Computed values

crystal & symmetry & system & functional & remark & result \\
\hline
monoclinic hafnium(IV) oxide & P2$_1$/c, monoclinic & C$_\text{O}$-Ta$_\text{Hf}$ & r²SCAN & - & lowest total energy found for defects 4.6 Å apart minus that of the nearest pair in the -1 charge state 0.91 eV; lowest total energy found for defects 4.92 Å apart minus that of the nearest pair in the -1 charge state 0.98 eV \\
cubic yttrium sesquioxide & - & Zr$_\text{Y}$-V$_\text{O}$ & r²SCAN & - & lowest total energy found for defects 4.97 Å apart minus that of the nearest pair in the +3 charge state -0.01 eV; lowest total energy found for defects 5.23 Å apart minus that of the nearest pair in the +3 charge state 0.06 eV \\
zinc-blende ZnSe & F$\bar{4}$3m, cubic & Al$_\text{Zn}$-In$_\text{Zn}$ & r²SCAN & - & lowest total energy found for defects 5.67 Å apart minus that of the nearest pair in the +2 charge state -0.10 eV \\
zinc-blende AlAs & F-43m & Be on Al's site next to Te on As's site & r²SCAN & - & lowest total energy found for defects 4.71 Å apart minus that of the nearest pair in the 0 charge state 0.32 eV \\
hexagonal gallium mononitride & - & C$_\text{Ga}$-C$_\text{Ga}$ & r²SCAN & - & lowest total energy found for defects 4.5 Å apart minus that of the nearest pair in the +2 charge state 1.14 eV \\
elemental silicon-I & - & Ga$_\text{Si}$-S$_\text{Si}$ & r²SCAN & - & lowest total energy found for defects 3.85 Å apart minus that of the nearest pair in the +1 charge state 0.81 eV; lowest total energy found for defects 4.52 Å apart minus that of the nearest pair in the +1 charge state 0.94 eV; lowest total energy found for defects 5.45 Å apart minus that of the nearest pair in the +1 charge state 1.00 eV \\
indium gallium zinc oxide & P2/m, monoclinic & Al$_\text{Zn}$-V$_\text{In}$, ordered arrangement of the alloy atoms & r²SCAN & Al_Zn–v_In can rearrange into a lower defect & lowest total energy found for defects 4.85 Å apart minus that of the nearest pair in the -2 charge state 0.16 eV; lowest total energy found for defects 4.86 Å apart minus that of the nearest pair in the -2 charge state 0.13 eV \\
α-tin(II) oxide & P4/nmm, tetragonal & Na$_\text{Sn}$-Na$_\text{Sn}$ & r²SCAN & - & lowest total energy found for defects 4.94 Å apart minus that of the nearest pair in the -2 charge state -0.05 eV \\